DFT results

Crystal	Symmetry	Functional	Electron band mass [m₀]
Ba5Mn5O14	Ama2	r²SCAN+U	23.00
monoclinic Cu2V2O7 (copper pyrovanadate)	C2/m	r2SCAN meta-GGA	2.90
C10H10LiNO3	C2	r²SCAN+rVV10	4.20
NaLa2OsO6	P21/c	r2SCAN meta-GGA	4.80
monoclinic KInGa2I4	P2/m	r²SCAN+rVV10	0.30
Li2Pd(OH)6·2H2O	P21/c	r²SCAN+rVV10	3.20
monoclinic Ag3Sc(AsO4)2	C2/m	r2SCAN meta-GGA	0.40
orthorhombic BaMgF4 (barium magnesium fluoride)	Cmc21	r2SCAN meta-GGA	0.55
monoclinic MoO2IBr	Cc	r²SCAN+rVV10	0.72
orthorhombic HgH2SCl2	Cmc21	r²SCAN+rVV10	0.54
monoclinic Ca2Mg(AsO4)2·2H2O	P21/c	r2SCAN meta-GGA	0.48
CoCrSbO6	P42nm	r²SCAN+U	8.70
monoclinic Rb2NaBiCl6	P21/c	r²SCAN+rVV10	0.99
triclinic SrCuW2O8	P-1	r2SCAN meta-GGA	6.80
monoclinic CaCF	C2/m	r2SCAN meta-GGA	0.69
Rb2LiAlBi2	Ibam	r²SCAN+rVV10	0.12